First-principles data

Calculations on the gas-phase ligand exchange Sc(Me-amd)Cp2 + SiH3N(CH3)2 → Sc(N(CH3)2)Cp2 + SiH3N(C(CH3)(NCH3))(CH3) (Me-amd: N,N'-dimethylacetamidinate) with ωB97X-D3(BJ) yield a r(Sc–N) for the bond formed in the first product of 2.03 Å, a Mayer bond order of the new Sc-N bond in the first product of 0.92, a Hirshfeld stockholder charge on the first product's scandium atom of 0.46 e, a length of the newly formed Si–N bond in the second product of 1.76 Å, a Mayer bond index for the Si-N bond formed in the second product of 1.14 and a Hirshfeld charge on Si in the second product of 0.32 e.
With B3LYP-D4/C-PCM, we obtain for the reaction intermediate for cleavage of the Sc–N bond in ScF2(H2O)-NHSc(OH)2(H2O) (ScN cluster model) by HCl in aqueous solution (3 further explicit waters, etchant at 1 mol/L, its parts already together, a path on which the metal first binds the new group; at this point: with the bond whole and a new group other than water on the metal) a r(Sc–N_leaving) of 2.189 Å, a new-bond length d(Sc–Cl) of 2.524 Å and an angle between the newly bound group and the leaving group at the reaction center of 96 degrees.